Simulation summary

rearranged configuration of the OH-covered amorphous InGaZnO4 surface after exchange of 1.7 OH groups per nm² for Cl, removal of one surface atom as ZnCl2(g), A = 1.16 nm² per surface cell by r2SCAN+rVV10 (remark: not checked against measurements; an upper bound; one patch of a glass that a learned potential made) => removal energy at the easiest site found, with any ligands taken from the surface 4.57 eV
Mo(110)-(2×1) with 0.5 ML of O in threefold hollow sites, surface Mo atom (bonded to 2 O and 10 Mo, and to N of the adsorbate; 1.0 Å below the adsorbate-free surface's top heavy atom) beside intact adsorbed ZrCp(NMe2)3, 0.89 nm⁻² coverage by r2SCAN on r2SCAN+rVV10 geometries (remark: at best metastable, as a reacted form is lower) => atoms-in-molecules (AIM) charge on Mo in the ground state 0.69 e, q_Bader(Mo) with the core hole (hole charge included) 0.23 e
aqueous species CoF(OH)(H2O)4⁺, octahedral structure, 2S + 1 = 1 by B3LYP-D4/C-PCM with 12 explicit outer waters => mean Co–F bond distance 1.868 Å, average Co–OH bond length 1.881 Å, mean cobalt–oxygen distance for inner-sphere water ligands 1.935 Å, number of H-bonds donated by the solute to the outer waters 8, number of hydrogen bonds accepted from outer-sphere water molecules 4
MgCp2 adsorbed on bare cubic TaN(100), distorted, associative (non-dissociative) adsorption at 0.65 nm⁻² by vdW-DF2 (remark: partly dissociated, with a bond stretched by over 18%; the thin slab distorts; the surface is metastable, as it has a lower form) => shortest bond from adsorbate Mg to surface N 2.09 Å
the aqueous conversion of [Ti(C2H4NO2)(OH)3(H2O)] (distorted octahedral, singlet, ligand bound by 1 amine N and 1 carboxyl O) to [Ti(C2H4NO2)(OH)3] (trigonal bipyramidal, singlet, ligand bound by 1 amine N and 1 carboxyl O), balanced by liquid water; ligand, in any protonation state: glycinate by LC-ωPBE-D3(BJ)/SMD//B3LYP-D4 with no outer waters (remark: not checked against measurements) => ΔG⦵ at 25 °C 5.7 kJ/mol
gas-phase dissociation SnH2(OMe2)⁻ (in loosely held pieces) → SnH(OMe2) + H⁻ by ωB97M-V//ωB97X-D3(BJ) (remark: not checked against measurements) => 0 K dissociation energy 2.72 eV
gas-phase reaction Al(CH3CH(CH2)CH3)2(acac) → Al(CH3CH(CH2)CH3)(acac)(CH3) + CH3CHCH2, acac: acetylacetonate by r2SCAN+rVV10//PBE0-D3(BJ) (remark: not checked against measurements) => heat of reaction, ΔH, at 298 K 81.3 kJ/mol
step Cu(CH3C(CH2)CH3)* → Cu* + CH3C(CH2)CH3* on the Al-terminated θ-CuAl2(001) surface by harmonic transition-state theory on RPBE//rev-vdW-DF2 (remark: the saddle has no imaginary mode on a rigid slab; the saddle is mainly another motion than the bond's breaking) => log₁₀ of the forward rate constant kf (s⁻¹) at 200 °C 2.2, log₁₀ of the forward rate constant kf (s⁻¹) at 300 °C 3.8, log₁₀ of the forward rate constant kf (s⁻¹) at 400 °C 5.0